Computed values

## Si3GeO8 in C2/m
GGA-PBE results
mean distance between the silicon site and the 6 closest atoms: 1.805 Å

## monoclinic SiZr5N6 in No. 12
GGA-PBE results
mean distance between the silicon site and the 6 closest atoms: 2.050 Å

## monoclinic Na2CoSiO4 in No. 12
GGA-PBE results
mean distance between the silicon site and the 6 closest atoms: 1.856 Å